Computed values

Calculations on Li on Al's site next to S on N's site in wurtzite AlN in P63mc (charge 0, spin 1/2, about Cs symmetry, nucleus: Al with 4 N at 1.87 to 1.90 Å, 1.9 Å from the atom with the most spin, mean of 2 alike) with DD-PBE0 on HSE06 geometries yield a ²⁷Al nuclear quadrupole coupling constant (NQCC) of 5.51 MHz and a net spin within the atom's Voronoi cell of -0.002 electrons.
With HSE06, we obtain for F on O's site next to a vacancy of O in theta-Al2O3 in C2/m (charge 0, spin 1/2, on the O site with 3 Al at a mean 1.83 Å and the O site with 3 Al at a mean 1.79 Å, about C1 symmetry, nucleus: Al with 3 O at 1.78 to 1.84 Å and 1 Al at 2.46 Å, 2.46 Å from the atom with the most spin) a ²⁷Al nuclear quadrupole coupling constant (NQCC) of 13.1 MHz, a η<sub>EFG</sub> of 0.72, a net spin within the atom's Voronoi cell of 0.151 electrons, a local s-channel spin population (PAW-sphere projection) of 0.029 electrons, a PAW-sphere p spin population of the atom of 0.032 electrons and a d-orbital spin population in the atom's PAW sphere of 0.012 electrons.